Calculated properties

MoF_ad → Mo_ad + F_ad on MoSi2(10-11) (hexagonal, Si termination) by rev-vdW-DF2 (remark: the saddle has no imaginary mode on a rigid slab; an earlier saddle may be higher) -> Mo-F bond length in the transition state (breaking bond) 3.62 Å, net Bader charge of the adsorbate at the transition state -0.82 e, zero-point vibrational energy correction to the forward reaction barrier -0.01 eV
decomposition of adsorbed Mo(HF)(NH)F3 to adsorbed Mo(NH)F3 and HF over the Mo/N-terminated (001) surface of β-Mo2N by rev-vdW-DF2 -> Mo-F bond length in the transition state (breaking bond) 3.25 Å, absolute value of the transition-state imaginary frequency, frozen slab 33 cm-1, net Bader charge of the adsorbate at the transition state -1.38 e, zero-point vibrational energy correction to the forward reaction barrier 0.00 eV
*MoF3 → *MoF2 + *F over Mo(111) by rev-vdW-DF2 -> Mo-F bond length in the transition state (breaking bond) 3.01 Å, absolute value of the transition-state imaginary frequency, frozen slab 54 cm-1, net Bader charge of the adsorbate at the transition state -1.42 e, zero-point vibrational energy correction to the forward reaction barrier -0.01 eV